Computed values

Calculations on Na2ZrTeO6 [R-3] with DD-RSH-CAM yield a calculated widest gap near the Fermi level of 6.140 eV and a calculated gap between filled and empty levels of 6.140 eV.
With optB88-vdW, we obtain for Si substituting for C (site 2 of 6) in rhombohedral Al$_{4}$Hf$_{2}$ZrC$_{6}$ [R3m, no. 160] (1-in-24 replacement) a density of states within about 0.4 eV of the Fermi level of 0.133 states/eV per atom.
With HISS, we obtain for tetragonal SrAg$_{2}$GeSi (100) [I4mm, no. 107] (4.4 Å slab) (remark: doubtful: it includes the strain energy of another functional's geometry) a surface energy of 1.0 J/m2.
With LDA, we obtain for In substituting for Te in orthorhombic SnTeS$_{4}$ [Pmn2$_{1}$, no. 31] (1-in-4 replacement) (remark: doubtful) a calculated widest gap near the Fermi level of 0.381 eV.
With PBEsol, we obtain for a neutral Li-on-Cd antisite in LiCdBO3 [P-6] (36-atom cell) (remark: doubtful) a net spin moment of the cell of 0.334 μB and a largest spin moment on one atom of 0.044 μB.
With r2SCAN, we obtain for trigonal Y$_{2}$SSeH$_{2}$ (11$\bar{2}$0) [P$\bar{3}$m1, no. 164] (5.6 Å slab) an electron affinity of 2.9 eV.
With r2SCAN, we obtain for the (100) surface of MgLaCu2Al [I-4m2] (8.3 Å film) (remark: doubtful) a density of states within about 0.2 eV of the Fermi level of 0.806 states/eV per atom.
With WC, we obtain for neutral H in an interstitial position in tetragonal InGa$_{3}$P$_{2}$As$_{2}$ [P$\bar{4}$m2, no. 115] (32-atom supercell, referenced to the pure elements) (remark: doubtful: it includes the strain energy of another functional's geometry) a formation energy of 1.6 eV.
Calculations on the (010) surface of MgCdSSe [Cm] (10.4 Å film) with r2SCAN+D4 yield an electron affinity of 3.6 eV.
With rVV10, we obtain for Te substituting for Br in monoclinic PtBr$_{2}$I$_{2}$ [C2/m, no. 12] (1-in-10 replacement) a net spin moment of the cell of 1 μB and a largest spin moment on one atom of 0.368 μB.
Calculations on rhombohedral BaRh$_{2}$Sb [R$\bar{3}$m, no. 166] with r2SCAN yield a density of states within about 0.2 eV of the Fermi level of 0.403 states/eV per atom and a mean Fermi velocity of 4.308 10⁵ m/s.
Calculations on In substituting for Ni in L12 Ni3Fe [Pm-3m] (16.7% In) with HSE06 yield a density of states within about 0.4 eV of the Fermi level of 0.211 states/eV per atom, a spin polarisation near the Fermi level of -6.84 %, a net spin moment of the cell of 11.1 μB and a largest spin moment on one atom of 3.520 μB.
Calculations on Ca3MgLa2Pt4 [C222] with SCAN+rVV10 yield a formation energy of -0.9 eV/atom.
With PBEsol, we obtain for a (001)-oriented film of lutetium orthovanadate (LuVO$_{4}$) (ca. 8 Å thick, in the ordered crystal's own setting) a lattice constant a of 4.851 Å, a lattice constant b of 5.273 Å, a mean distance to the nearest neighbour of 1.814 Å and a height between the outermost atoms of 7.060 Å.
Calculations on Au substituting for Pd in tetragonal Hf$_{2}$PdSb$_{3}$ [P$\bar{4}$m2, no. 115] (1-in-4 replacement) with HSE06 (remark: doubtful: it includes the strain energy of another functional's geometry) yield a substitution energy of 0.6 eV.
Calculations on tetragonal YRhBi$_{2}$ (100) [P4/nmm, no. 129] (9.0 Å slab) with PBEsol yield a density of states within about 0.2 eV of the Fermi level of 0.688 states/eV per atom.